r2SCAN+rVV10 run on pristine am-InGaZnO4 surface, Si atom (bonded to 2 H and N, and to O of the surface) of intact adsorbed SiH3(NiPr2), areal coverage of 0.86 per square nanometer (remark: one small patch, and a learned potential made the glass; partly dissociated, with a bond stretched by over 18%; at best metastable, as a reacted form is lower; a bond of the surface opens) finished: d_Si-H = 1.48 Å, d_Si-N = 1.95 Å, distance from adsorbate Si to the bonded surface O atom = 1.67 Å, z coordinate relative to the highest non-hydrogen atom of the slab without adsorbate = 0.5 Å
rev-vdW-DF2//r2SCAN+rVV10 run on amorphous SiO2 with 4.1 OH per 100 Å² of surface, reaction [C2H3O2]* + MoO2Cl2 → Cl* + [C2H3O2]MoO2Cl at a full inhibitor layer of acetic acid (bound by AcOH + OH* → C2H3O2* + H2O; 3.4 per nm²), less one molecule per cell,, surface cell area 1.45 nm² (remark: not checked against measurements; one patch of a glass that a learned potential made; the slab has a lower form) finished: ΔETS (vs. separated reactants) = 0.81 eV, ΔE‡ (from the adsorbed state) = 1.44 eV, energy of the adsorbed products relative to the separated reactants = -0.56 eV, ΔE, separated reactants → separated products = 0.28 eV
optB88-vdW//rev-vdW-DF2 run on loss of one Cl atom from adsorbed SiCl(CH3)3 to the Ru(0001) surface, leaving Si(CH3)3* and Cl* (remark: not checked against measurements) finished: reaction energy E_rxn, non-interacting separate adsorbates = -0.99 eV